When the F-Si pair (F_O–Si_Hf) in Hf1 O2 in Pca21 (charge 0, spin 1/2, on the O site with 3 Hf at a mean 2.10 Å, about C1 symmetry, nucleus: Hf with 7 O at 2.02 to 2.26 Å, 3.39 Å from the atom with the most spin) is calculated with r2SCAN on HSE06 geometries (remark: this charge is never the stable one; the electron may be partly the host's own), the net spin on the atom (in its Voronoi cell) is 0.010 electrons.